Within RPBE//rev-vdW-DF2, Mo((CH3)3CN)2 adsorbed on Si-terminated hexagonal MoSi2(10-11) (remark: the same calculation in rev-vdW-DF2 missed its lab check) is found to have a formation energy (against Mo(s), CH4(g), NH3(g) and H2(g)) of 7.87 eV.
Co(CH₂CHCH₂)(CO)* on Si-terminated CoSi₂(111) was studied in optB88-vdW//rev-vdW-DF2 (remark: the same calculation in rev-vdW-DF2 missed its lab check), where its formation energy (against Co(s), CH4(g), H2O(g) and H2(g)) equals 3.25 eV.
HCOO adsorbed on Ru(0001) precovered with 0.6 cymene per nm² (1.59 nm² cell, cymene: p-cymene) was studied in optB88-vdW//rev-vdW-DF2 (remark: the same calculation in rev-vdW-DF2 missed its lab check on clean surfaces), where its formation energy (against H2O(g), CH4(g) and H2(g)) equals 0.48 eV.
Within RPBE//rev-vdW-DF2, NH adsorbed on Ir(111) precovered with 7.8 NH per nm² (1.03 nm² cell) (remark: the same calculation in rev-vdW-DF2 missed its lab check on clean surfaces) is found to have a formation energy (against NH3(g) and H2(g)) of 1.70 eV and a change in adsorption energy from the clean surface (positive if weaker) of 1.40 eV.
Within r2SCAN, F on O's site in amorphous Ga-Zn oxide (Ga:Zn = 2:1) (at an O site originally bonded to Ga at 1.81 Å, Ga at 1.88 Å, Zn at 1.99 Å, Fermi level at the conduction band minimum, against ½F2 and ½O2) (remark: a learned potential made the glass; not checked against measurements; one site in one model) is found to have a formation energy (charge +1) of -0.09 eV and a formation energy (charge -1) of 0.45 eV.
Within HSE06, O_i in a-In-Ga-Zn-O (In:Ga:Zn = 4:2:3) (at a site where it rests at charge 0 as a peroxide ion, with O bonded to Ga at 1.96 Å, In at 2.19 Å, and O bonded to In at 2.09 Å, Zn at 2.19 Å, In at 2.64 Å, Fermi level at the conduction band minimum, against ½O2) (remark: a learned potential made the glass; not checked against measurements, and a related check on crystals missed; one site in one model; includes a lasting rearrangement of the glass) is found to have a formation energy (charge -2) of -0.83 eV.
Within HSE06 (relaxed in HSE06), self-localized holes in the peroxide configuration (q = +2) in an amorphous In-Ga-O network with 1 In to every 5 Ga (within a few Å of a VBM O site (initial bond lengths: O–Ga 1.82 and 2.07 Å, O–In 2.08 Å), E_F = E_CBM, vs. pristine film) (remark: a learned potential made the glass; not checked against measurements, and a related check on crystals missed; one site in one model) is found to have a formation energy (charge +2) of 4.72 eV.
Within optB88-vdW//rev-vdW-DF2, SiCl adsorbed on (100)-oriented, Co/Si-terminated CoSi after prior adsorption of 10.2 O atoms per nm² (surface cell area 1.17 nm²) (remark: the same calculation in rev-vdW-DF2 missed its lab check on clean surfaces; the surface itself rearranges; the layer rearranges into a lower form than its reference; an adsorbed state may be short-lived; the layer has a lower arrangement that the search missed; may include a further rebuilding of the surface) is found to have a formation energy (against SiH4(g), HCl(g) and H2(g)) of -1.69 eV and a change in adsorption energy from the clean surface (positive if weaker) of -0.29 eV.
Within RPBE//rev-vdW-DF2, Rh(hfac) adsorbed on Rh(111) (hfac: hexafluoroacetylacetonate) (remark: the same calculation in rev-vdW-DF2 missed its lab check) is found to have a formation energy (against Rh(s), H2O(g), CH4(g), HF(g) and H2(g)) of 13.01 eV.
Within optB88-vdW//rev-vdW-DF2, C adatom on Mo(110) already carrying 6.2 O atoms/nm² (surface cell area 1.12 nm²) (remark: the same calculation in rev-vdW-DF2 missed its lab check on clean surfaces; the layer rearranges into a higher form than its reference, and a lower one may exist) is found to have a formation energy (against CH4(g) and H2(g)) of 1.01 eV and a change in adsorption energy from the clean surface (positive if weaker) of 0.09 eV.
SiCl2F adsorbed on Si-terminated ZrSi2(021) (axes c < a < b) was studied in rev-vdW-DF2 (remark: this method missed its lab check), where its formation energy (against HF(g), SiH4(g), HCl(g) and H2(g)) equals -3.90 eV.
Ru(CH3C(O)CC(CH3)O) adsorbed on Ru/Si-terminated CsCl-type RuSi(110) was studied in RPBE//rev-vdW-DF2 (remark: the same calculation in rev-vdW-DF2 missed its lab check), where its formation energy (against Ru(s), CH4(g), H2O(g) and H2(g)) equals 7.89 eV.